tetragonal Ga7IrSr2 (space group P-4m2), 193Ir Mössbauer parameters / r2SCAN / isomer shift (IS) at the Ir site relative to Ir metal: -0.19 mm/s
BaRh2IrGa4 (space group R-3m), 193Ir Mössbauer spectrum / r2SCAN / isomer shift (IS) at the Ir site relative to Ir metal: -1.16 mm/s
GdIrBN (space group P4/nmm), 193Ir Mössbauer spectrum / r2SCAN / isomer shift (IS) at the Ir site relative to Ir metal: 0.78 mm/s
Ti2NiIr (space group Fmmm), 193Ir Mössbauer spectrum / r2SCAN / isomer shift (IS) at the Ir site relative to Ir metal: 2.13 mm/s
tetragonal IrLa2 (space group P42/mnm), 193Ir Mössbauer parameters / r2SCAN / isomer shift (IS) at the Ir site relative to Ir metal: 3.69 mm/s
rhombohedral Ag3Br8Ir (space group R-3m), 193Ir Mössbauer parameters / r2SCAN+rVV10 / isomer shift (IS) at the Ir site relative to Ir metal: -1.41 mm/s
Sc8IrAg2 (space group C2/m), 193Ir Mössbauer spectrum / r2SCAN / isomer shift (IS) at the Ir site relative to Ir metal: 2.39 mm/s
orthorhombic Au2Ir2Sc5 (space group Cmce), 193Ir Mössbauer parameters / r2SCAN / isomer shift (IS) at the Ir site relative to Ir metal: 2.48 mm/s
orthorhombic B2Ir2Pr (space group Fddd), 193Ir Mössbauer parameters / r2SCAN / isomer shift (IS) at the Ir site relative to Ir metal: 0.95 mm/s
tetragonal CaIrNSi (space group P4/nmm), 193Ir Mössbauer parameters / r2SCAN / isomer shift (IS) at the Ir site relative to Ir metal: 0.43 mm/s
TiRuIrGa (space group F-43m), 193Ir Mössbauer spectrum / r2SCAN / isomer shift (IS) at the Ir site relative to Ir metal: -0.01 mm/s / Ir Mössbauer ΔEQ: 0.00 mm/s
monoclinic Eu2IrLiO6 (space group P21/c), 193Ir Mössbauer parameters / r2SCAN / isomer shift (IS) at the Ir site relative to Ir metal: 0.51 mm/s